Ta3MoW4 (P4/mmm, tetragonal)
functional: HSE06
density of electronic states g(E) within roughly 0.2 eV on either side of the Fermi level: 0.430 states/eV per atom

Ca3GeO (Imma, orthorhombic), +1.5% (001) biaxial strain
functional: HSE06
remark: without LO-TO splitting
maximum zone-center phonon frequency (no LO-TO splitting): 374 1/cm